compound  space group  case  theory  remark  migration energy for three-dimensional diffusion excluding zero-point energy [eV]  3D diffusion barrier with r2SCAN zero-point correction [eV]
TiAlN2  I41/amd  S diffusing interstitially, resting state: S_N + kicked-out N  r²SCAN+rVV10 on rescaled r²SCAN geometries  not checked against measurements; the small cell strains the interstitial, raising its energy; the small cell strains the saddle, raising its energy; a lower path may have been missed  3.83  3.82
cobalt monosilicide  P213  I diffusing interstitially, resting state: I_Si + kicked-out Si  r²SCAN+rVV10 on rescaled r²SCAN geometries  not checked against measurements; the small cell strains the interstitial, raising its energy; the small cell strains the saddle, raising its energy  2.73  2.73
zirconium nitride  Fm-3m  He diffusing interstitially  RPBE on rescaled r²SCAN geometries  not checked against measurements  0.93  0.92
tantalum nitride  P-62m  B diffusing interstitially, resting state: B_N + kicked-out N  RPBE on rescaled r²SCAN geometries  not checked against measurements  3.20  3.17
Nb4N3  I4/mmm  B diffusing interstitially, via a kick-out step in which B replaces a lattice N atom  r²SCAN+rVV10 on rescaled r²SCAN geometries  not checked against measurements; a lower path may have been missed  4.73  4.69
ruthenium  P63/mmc  Ar diffusing interstitially  r²SCAN+rVV10 on rescaled r²SCAN geometries  not checked against measurements; the small cell strains the interstitial, raising its energy; the small cell strains the saddle, raising its energy  1.05  1.03
Ta5N6  P63/mcm  F diffusing interstitially  r²SCAN+rVV10 on rescaled r²SCAN geometries  not checked against measurements; the real crystal is probably full of vacancies, unlike this ideal one  3.58  3.58
rhodium aluminide  Pm-3m  He diffusing interstitially  r²SCAN+rVV10 on rescaled r²SCAN geometries  not checked against measurements  0.49  0.43
niobium trialuminide  I4/mmm  S diffusing interstitially  RPBE on rescaled r²SCAN geometries  not checked against measurements; reaching this path from the most stable site may cost more  1.17  1.14